Calculated properties

near-interface O vacancy in HfO₂/Ge(001), lower Ge(001) face, interface 2 with a-HfO₂, site 3.5 Å into the HfO₂, bonded to 3 Hf
functional: DFT-HSE06
remark: one site in one model; the defect moves or rebonds away from this site
net spin moment (charge state 0): 0.00 μB
shortest distance across the vacancy, Hf-Hf (charge state 0): 3.37 Å

single N atom on free-standing 1H-MoS₂ (monolayer), two S vacancies, one per face, at the shortest possible distance, activated complex for permeation
functional: RPBE-D3(0) on r²SCAN+rVV10 geometries
remark: bonds of the sheet break open
net spin moment: 1 μB

missing O atom with N added, near the boundary of amorphous Al₂O₃ on amorphous InGa₃Zn₂O₈, distance from interface 1 into the amorphous Al₂O₃: 5.2 Å
functional: DFT-HSE06
remark: one site in one model
net spin moment (charge state +4): 1 μB
length of the N atom's shortest bond, to O (charge state +4): 1.133 Å
intrinsic atomic orbital (IAO) charge of the N atom (charge state +4): 0.18 e
largest Hirshfeld spin of one atom, on N (charge state +4): 0.49 μB

C_i near the interface of nitrided SiO₂ with polar-face 4H-SiC, 5.4 Å into the 4H-SiC from interface 2, the C face, (000-1), of 4H-SiC against nitrided SiO2, bonded to 1 C + 2 Si at charge +2, bonded to 4 Si at charge -2
functional: DFT-HSE06
remark: one site in one model
net spin moment (charge state 0): 2 μB
length of the C atom's shortest bond, to C (charge state 0): 1.360 Å
intrinsic atomic orbital (IAO) charge of the C atom (charge state 0): -0.62 e
largest Hirshfeld spin of one atom, on C (charge state 0): 0.54 μB

interstitial H near the interface of SiO2 on Si(111), 5.2 Å into the amorphous SiO2 from interface 1, bonded to 1 H at charge +1, bonded to 1 H at charge -1
functional: DFT-HSE06
remark: one site in one model; its rebonding leaves an atom further out short of a bond; the defect moves or rebonds away from this site
net spin moment (charge state +1): 0.00 μB
length of the H atom's shortest bond, to H (charge state +1): 0.743 Å
intrinsic atomic orbital (IAO) charge of the H atom (charge state +1): 0.01 e

O vacancy near the interface in HfO₂/SiO₂/Si(001), interface 3 (2nd SiO₂/HfO₂) + 3.6 Å into a-HfO₂, site with 3 bonded Hf
functional: DFT-HSE06
remark: one site in one model
net spin moment (charge state +1): 1 μB
shortest distance across the vacancy, Hf-Hf (charge state +1): 3.24 Å
largest Hirshfeld spin of one atom, on Hf (charge state +1): 0.43 μB

O_i near the a-HfO₂/a-In₂O₃ interface, interface 2, depth 0.3 Å into a-HfO₂, CN(Hf) = 1 and CN(O) = 2 for charge +2, CN(Hf) = 3 for charge -2
functional: DFT-HSE06
remark: one site in one model
net spin moment (charge state +1): 1 μB
length of the O atom's shortest bond, to O (charge state +1): 1.323 Å
intrinsic atomic orbital (IAO) charge of the O atom (charge state +1): -0.14 e
largest Hirshfeld spin of one atom, on O (charge state +1): 0.53 μB

Zn on Al's site near the interface of amorphous Al2O3 on amorphous InGaZn4O7, 1.9 Å into the amorphous Al2O3 from interface 2, at a site bonded to 5 O
functional: DFT-HSE06
remark: one site in one model
net spin moment (charge state 0): 1 μB
length of the Zn atom's shortest bond, to O (charge state 0): 1.938 Å
intrinsic atomic orbital (IAO) charge of the Zn atom (charge state 0): 1.53 e
largest Hirshfeld spin of one atom, on O (charge state 0): 0.53 μB

Hf-site Nb near the a-HfO₂/a-SiO₂ interface, a-HfO₂ side, 0.2 Å from interface 2, site with 7 O nearest neighbors
functional: DFT-HSE06
remark: one site in one model
net spin moment (charge state +1): 0.00 μB
length of the Nb atom's shortest bond, to O (charge state +1): 1.918 Å
intrinsic atomic orbital (IAO) charge of the Nb atom (charge state +1): 1.90 e

S replacing O near the interface of amorphous HfO₂ on a single WS₂ layer, a-HfO₂ side, 3.0 Å from interface 1, site with 3 Hf nearest neighbors
functional: HSE06+D3(BJ)
remark: one site in one model
net spin moment (charge state +4): 0.00 μB
length of the S atom's shortest bond, to O (charge state +4): 1.560 Å
intrinsic atomic orbital (IAO) charge of the S atom (charge state +4): 0.93 e

H-decorated P_Ge near the (001) Ge–GeO₂ interface, 3.6 Å from interface 1 on the Ge side
functional: DFT-HSE06
remark: one site in one model; the passivant doesn't stay bonded at the defect
net spin moment (charge state -1): 1 μB
largest Hirshfeld spin of one atom, on Ge (charge state -1): 0.20 μB

Hf-site Zn near the a-HfO₂/a-InGaZn₄O₇ interface, a-HfO₂ side, 5.9 Å from interface 1, site with 6 O nearest neighbors
functional: DFT-HSE06
remark: one site in one model
net spin moment (charge state -1): 1 μB
length of the Zn atom's shortest bond, to O (charge state -1): 1.917 Å
intrinsic atomic orbital (IAO) charge of the Zn atom (charge state -1): 1.54 e
largest Hirshfeld spin of one atom, on O (charge state -1): 0.58 μB

regular Si-Si bond with added H and OH near the interface of Si4O5N2 on Si(001), distance from interface 2 into the amorphous Si₄O₅N₂: 0.1 Å
functional: DFT-HSE06
remark: one site in one model; its depth differs with its charge
net spin moment (charge state +2): 0.00 μB

silicon dangling bond bonded to three C with P substituted for the silicon atom, near the interface of Al₂O₃ on 4H-SiC(0001), distance from interface 1 0.9 Å, within 4H-SiC, (0001) Si-face in contact with Al₂O₃
functional: DFT-HSE06
remark: one site in one model
net spin moment (charge state +1): 1 μB
length of the P atom's shortest bond, to C (charge state +1): 1.794 Å
intrinsic atomic orbital (IAO) charge of the P atom (charge state +1): 1.01 e
largest Hirshfeld spin of one atom, on P (charge state +1): 0.51 μB

a Si vacancy near the interface of SiO2 on Si0.75Ge0.25(001) strained to Si, 7.8 Å into the Si0.75Ge0.25 from interface 1, at a site bonded to 1 Ge + 3 Si
functional: DFT-HSE06
remark: one site in one model
net spin moment (charge state +2): 0.00 μB
shortest distance across the vacancy, Si-Ge (charge state +2): 2.92 Å

Mo vacancy near the amorphous SiO₂/monolayer MoS₂ interface, interface 2, 3.1 Å into the single-layer MoS₂, bonded to 6 S
functional: HSE06+D3(BJ)
remark: one site in one model
net spin moment (charge state -2): 0.00 μB
shortest distance across the vacancy, S-S (charge state -2): 2.02 Å
largest Hirshfeld spin of one atom, on Mo (charge state -2): 0.17 μB

missing O atom with H added, near the boundary of amorphous La₂O₃ on amorphous HfO₂, distance from interface 1 into the amorphous HfO₂: 0.5 Å
functional: DFT-HSE06
remark: one site in one model
net spin moment (charge state 0): 1 μB
length of the H atom's shortest bond, to Hf (charge state 0): 2.047 Å
intrinsic atomic orbital (IAO) charge of the H atom (charge state 0): -0.27 e
largest Hirshfeld spin of one atom, on Hf (charge state 0): 0.40 μB

nitrogen vacancy near the interface of (11̄00)-oriented GaN with Si₃N₄, d_int = 0.5 Å in GaN (interface #2), 1NN shell: 3 Ga, 1 Si
functional: DFT-HSE06
remark: one site in one model
net spin moment (charge state +3): 0.00 μB
shortest distance across the vacancy, Ga-Ga (charge state +3): 3.52 Å

N vacancy with added OH near the interface of Al2O3 on GaN(0001), 1.5 Å inside GaN from interface 1, Al₂O₃/GaN on the (0001) Ga face
functional: DFT-HSE06
remark: one site in one model; the passivant doesn't stay bonded at the defect
net spin moment (charge state 0): 0.00 μB

an O vacancy near the interface of amorphous Y2O3 on amorphous SiO2, 1.3 Å into the amorphous Y2O3 from interface 1, at a site bonded to 4 Y
functional: DFT-HSE06
remark: one site in one model
net spin moment (charge state 0): 0.00 μB
shortest distance across the vacancy, Y-Y (charge state 0): 3.39 Å

near-interface N vacancy in Si₂N₂O/Si(001), a-Si₂N₂O side, 0.4 Å from interface 1, site with 3 Si nearest neighbors
functional: DFT-HSE06
remark: one site in one model
net spin moment (charge state -1): 0.00 μB
shortest distance across the vacancy, Si-Si (charge state -1): 2.42 Å

an O vacancy with added H near the interface of amorphous HfO2 on amorphous Al2O3, 0.9 Å into the amorphous HfO2 from interface 1
functional: DFT-HSE06
remark: one site in one model
net spin moment (charge state 0): 1 μB
length of the H atom's shortest bond, to Al (charge state 0): 1.725 Å
intrinsic atomic orbital (IAO) charge of the H atom (charge state 0): -0.27 e
largest Hirshfeld spin of one atom, on Hf (charge state 0): 0.37 μB

N at the O site near the SiO₂-on-GaN polar-face interfaces, depth 2.6 Å in a-SiO₂ from interface 2 with the N face (0001̄) of GaN, site with 2 Si neighbours
functional: DFT-HSE06
remark: one site in one model
net spin moment (charge state -1): 0.00 μB
length of the N atom's shortest bond, to Si (charge state -1): 1.700 Å
intrinsic atomic orbital (IAO) charge of the N atom (charge state -1): -1.10 e

missing O atom with F added, near the boundary of amorphous ZrO₂ on amorphous Al₂O₃, distance from interface 1 into the amorphous ZrO₂: 0.6 Å
functional: DFT-HSE06
remark: one site in one model
net spin moment (charge state +1): 0.00 μB
length of the F atom's shortest bond, to Zr (charge state +1): 2.200 Å
intrinsic atomic orbital (IAO) charge of the F atom (charge state +1): -0.51 e